DFT results

[r²SCAN+rVV10] vacancy of O at the head-to-tail 90° domain wall on (011) in polar orthorhombic (Pca21) HfO2, a twin that exchanges b and c, by the operation (a,c,b), charge +2, defect at (0.25, 0.75, 0.75) of the non-polar parent's cell, 3-fold O site, one defect per 74 Å² of wall (remark: not checked against measurements; the periodic cell distorts the wall's potential step; a lower state, in which the wall leaves or distant rows reverse, isn't counted; the wall slides freely from some places; uncorrected for its images' field, which can attract the wall): binding energy to the wall (positive if they attract) = 0.872 eV
[TASK] V_O near the orthorhombic Hf₀.₅Zr₀.₅O₂(100)/amorphous Al₂O₃ interface, 0.0 Å into the amorphous Al2O3 from interface 1, at a site bonded to 2 Al + 1 Hf + 1 Zr (remark: one site in one model; the same calculation in HSE06 missed its lab check): transition level above valence band of orthorhombic Hf0.5Zr0.5O2 (+1/0) = 4.13 eV
[ωB97M-V//ωB97X-D3(BJ)] gaseous SiClBr2I, name: dibromochloroiodosilane: change in the cation's energy on relaxing from the neutral's geometry = -0.40 eV, change in the anion's energy on relaxing from the neutral's geometry = -1.22 eV
[DD-PBE0] H_i defect in amorphous In-Ga-Zn oxide, cation ratio In:Ga:Zn = 2:1:3 (remark: a learned potential made the glass; not checked against measurements): standard deviation over sites of the lowest single-hop barrier (charge +1, the proton moves to another O) = 0.20 eV